DFT results

compound; space group; case; theory; result
Cu₂Li₂S₄Ti; #121; neutral v(S) defect, 36 atoms/cell; HSE06; "computed widest DOS gap near the Fermi level EF 2.278 eV; computed highest occupied to lowest unoccupied eigenvalue gap 2.278 eV"
SrRhCoAs2; I-4m2; (100) surface, 7.8 Å film; PBEsol; "mean nearest-neighbor separation 2.480 Å; film thickness (nucleus to nucleus) 6.516 Å; shortest interatomic distance 2.239 Å"
BaIS; #12; -; PBEsol; formation enthalpy -1.7 eV per atom
La₂Sb₂Y; #127; -; r²SCAN; DOS within ~0.4 eV of EF 0.821 states/eV per atom